Calculated properties

HISS predicts that P substituting for N (2-fold site) in AgC2N2H4S (P-1) (1 in 12) has a calculated largest energy gap near the Fermi level of 3.743 eV and a calculated energy separation between the highest filled and lowest empty states of 3.743 eV.
GGA-PBEsol gives the Co_Pd defect (12-fold site) in Pd2Ni (No. 12) (1 in 24) a unit-cell edge length a of 10.17 Å, a cell parameter along the b axis of 2.701 Å, a unit cell dimension c of 6.031 Å, an average of the 12 shortest interatomic distances from the doping site of 2.646 Å and a relative change in mean atomic volume of -0.738 %.
r²SCAN+rVV10 gives the (10-10) surface of Mo3Co3Al2 (R32) (10.0 Å film) a density of states within about 0.2 eV of the Fermi energy of 0.920 states/eV per atom.
HSE gives a (11-20) slab of RbErO2 (No. 166) (3.4 Å film) a calculated bandgap energy of 3.53 eV.
r²SCAN+rVV10 predicts that a (11-20) slab of SrPtZn (No. 187) (6.5 Å film) has an E_vac − EF of 3.36 eV.
optB88-vdW gives the La_Sr defect in SrNbNO2 (No. 99) (1 in 8) (remark: doubtful: it includes the strain energy of another functional's geometry) a ΔE_sub of -0.69 eV.
r²SCAN gives Hf2ZrS4Se2 (No. 5) (remark: doubtful: it includes the strain energy of another functional's geometry) an E_f of -1.74 eV/atom.
MS-PBEl predicts that the V_O⁰ defect (site 2 of 4) in NaNbO3 (No. 26) (40-atom cell, from the pure elements) (remark: doubtful: it includes the strain energy of another functional's geometry) has a defect formation energy of 5.38 eV.
r²SCAN gives In2Te3 (No. 109) a calculated largest energy gap near the Fermi level of 1.633 eV and a calculated energy separation between the highest filled and lowest empty states of 1.633 eV. In experiments on In2Te3 (F-43m), the band gap is 1.0 eV (298 K).
GGA-PBEsol gives a (11-20) slab of Zr2VC (No. 194) (8.0 Å film) a calculated bandgap energy of 0.00 eV.
HSEsol predicts that a (010) slab of SrTa2O6 (No. 12) (7.7 Å film) has an EA of 2.23 eV.
rev-vdW-DF2 gives a two-dimensional crystal of Cu2TeCl6 (No. 148) (2 layers) an EA of 4.65 eV.